Simulation summary

We ran ωB97M-V//ωB97X-D3(BJ) on the gas-phase dissociation Y(vinyl)Cl2⁺ (rearranged) → YCl2⁺ + C2H3 (remark: not checked against measurements) and found that its ΔE_diss(0 K) is 1.41 eV. When an isolated slab with 8 metal-atom layers built from bulk ferroelectric Pca21 ZrO2 in the (011) orientation (polar axis c, at -1.5% biaxial strain, bare, faces named by its polarization as cut) is calculated with r2SCAN+rVV10 (remark: not checked against measurements; the film left that phase as it relaxed, and what it became depends on the search), the excess stress per surface in the direction of the 5.19 Å cell edge (positive values tensile) is -3.06 N/m, the excess stress per surface transverse to the 5.19 Å cell edge (positive values tensile) is 9.80 N/m and the absolute excess shear stress per surface along the 5.19 Å lattice vector is 0.02 N/m. When tantalum and nitrogen co-doped monoclinic Hf0.5Zr0.5O2 (P21/c) with cation-site and anion-site dopant fractions of 6.25% and 3.12% respectively (stress-free, one quasi-random Hf15Zr15Ta2O62N2 cell) is calculated with DFT-r2SCAN (remark: not checked against measurements), the ΔE relative to the polar Pca2_1 phase is -62.3 meV per formula unit. When an O atom (bonded to 3 In; 3.17 Å from the defect) at an O vacancy holding one H (charge +1; as H on metal; the missing O was bonded to 2 In and 1 Ga; nearest metals Ga at 1.8 Å, In at 2.2 Å, In at 3.0 Å, Ga at 3.7 Å and Ga at 3.7 Å) in amorphous-phase InGaZnO4 is calculated with LAK on r2SCAN geometries (remark: such values missed their lab check; a learned potential made the glass; the sign means little, as η is near 1), the ¹⁷O QCC (C_Q) is -3.82 MHz. We ran B2GP-PLYP-D3(BJ)//ωB97X-D3(BJ) on the gas-phase electron–O2CH collision process yielding the CO2⁺ fragment ion, a neutral H atom and 2 free electrons (parent molecule: the neutral radical of the formato ligand) (remark: not checked against measurements) and found that its thermochemical threshold Eth(0 K) is 13.13 eV. When the aqueous oxidation of the Ge-Ge bond of GeH2(GeH3)-GeH3 (a cluster model of germanium) by H2O2 with HCl (3 further explicit waters, etchant at 1 mol/L, its parts already together, one-step oxidation) is calculated with ωB97M-V/SMD//B3LYP-D4 (remark: this method missed its lab check; probably too high, as this functional overestimates saddles with a long O-O bond), the electronic energy of the transition state relative to the separated reactants (2 Ge-O bonds form, Ge-Ge breaks, O-O breaks and H transfer) is 103.3 kJ/mol. When the aqueous equilibrium [Ti(OH)4(H2O)2] + H4SiO4 ⇌ [Ti(H3SiO4)(OH)3(H2O)2] + H2O (ligand, in any protonation state: silicate) is calculated with DLPNO-CCSD(T)/CBS//B3LYP-D4 plus ωB97M-V/SMD solvation with no outer waters (remark: not checked against measurements, and ωB97M-V/SMD's mean absolute error on binding constants is 8.1 log units), the base-10 logarithm of the equilibrium constant at 25 °C is 4.0. When an O atom (neighbours Ga at 1.82 Å (which has 3 O), Ga at 1.91 Å (5 O), Zn at 1.97 Å (5 O); 2.67 Å from the defect) at an O vacancy holding one H (charge 0; as H on metal; the missing O was bonded to 2 Ga and 1 Zn; nearest metals Ga at 1.7 Å, Ga at 1.8 Å, Zn at 2.4 Å, Ga at 2.9 Å and Ga at 3.1 Å) in gallium zinc oxide (amorphous, 5 Ga per 1 Zn) is calculated with DFT-r2SCAN (remark: a learned potential made the glass; this form is never the stable one in HSE06), the Ns↑ − Ns↓ in the atom's PAW sphere is 0.003 electrons and the p component of the local spin magnetization in the PAW sphere is 0.062 electrons. We ran ωB97M-V//ωB97X-D3(BJ) on the unimolecular decomposition GeBrI⁻ → Br + GeI⁻ in vacuum (remark: not checked against measurements) and found that its ΔE_diss(0 K) is 3.57 eV. We ran r2SCAN with HSE06 band edges on C_i in anosovite-type tantalum(V) nitride (remark: a lower state may be missing; such peaks were too low in GaN) and found that its peak photon energy emitted if hole capture by the -2 charge state is radiative is 1.08 eV. We ran r2SCAN molecular dynamics on one impact of a neutral 25 eV Ar atom on Si(100)-(2×1):Br with one Br per dimer Si atom (incident along the normal, on a line that passes 0.53 Å from Si 2.5 Å below the top and 1.39 Å from Si 3.8 Å below the top, slab at 0 K, depths below the host's highest atom, negative above it) (remark: one trajectory, not a mean) and found that its lattice kinetic energy of the slab at time 1.2 fs is 0.00 eV, its lattice kinetic energy of the slab at time 7.1 fs is 0.00 eV, its lattice kinetic energy of the slab at time 13 fs is 0.00 eV, its lattice kinetic energy of the slab at time 19 fs is 0.02 eV, its lattice kinetic energy of the slab at time 25.2 fs is 0.12 eV and its lattice kinetic energy of the slab at time 31.6 fs is 0.43 eV. We ran PBE0-D3(BJ) on the gas-phase reaction Fe(CO)4(NMe3) → Fe(CO)4 + NMe3 (remark: this method missed its lab check; a ground state's spin is unsure) and found that its bond dissociation enthalpy (BDE) at 298 K is 100.1 kJ/mol and its reaction entropy at a temperature of 298 K and a pressure of 1 bar is 210 J/(mol K). When a single gas-phase pair of neutral H and Ba atoms (lowest electronic state found, relative to the separate atoms) is calculated with scalar-relativistic ωB97M-V (remark: not checked against measurements), the potential energy of interaction with the atoms 0.05 Å apart is 10382.4 eV, the potential energy of interaction with the atoms 0.07 Å apart is 6479.0 eV, the potential energy of interaction with the atoms 0.1 Å apart is 3761.4 eV, the potential energy of interaction with the atoms 0.125 Å apart is 2612.6 eV, the potential energy of interaction with the atoms 0.15 Å apart is 1920.1 eV and the potential energy of interaction with the atoms 0.2 Å apart is 1154.0 eV. We ran HSE06 on r2SCAN geometries on an H atom (of a hydroxyl; nearest O at 1.009 and 1.65 Å; its O has In at 2.12 Å (which has 5 O), Zn at 2.24 Å (5 O), In at 2.28 Å (6 O)) at interstitial H (charge +1; as a hydroxyl; nearest metals Zn at 2.5 Å, In at 2.7 Å, In at 2.7 Å, In at 2.7 Å and Zn at 2.9 Å) in amorphous mixed oxide of indium, gallium and zinc in the atomic proportions 2:1:3 (remark: such values missed their lab check, which had only other elements; a learned potential made the glass; includes a lasting rearrangement of the glass) and found that its ²H quadrupole coupling C_Q (eQV_zz/h) is 0.175 MHz and its asymmetry ηQ of the quadrupole coupling tensor is 0.06. We ran r2SCAN+rVV10 on a wurtzite-phase AlN(0001) layer between two platinum (111) contacts held at the same potential (6 cation planes thick, fcc Pt strained to fit the film, abrupt single-domain model) (remark: not checked against measurements; the film is so thin that its interfaces distort its middle; an electrode reconstructed) and found that its normalized out-of-plane polarization P/P_bulk in the middle of the film is 100 %. We ran rev-vdW-DF2 on the reaction cyclo[CH2CH2CH2CHCH2CH2CHCH]* → cod* + H* on Si-terminated IrSi(011) (axes b < a < c) (cod: 1,5-cyclooctadiene) (remark: not checked against measurements) and found that its ΔE of reaction with adsorbates at infinite separation is 0.40 eV.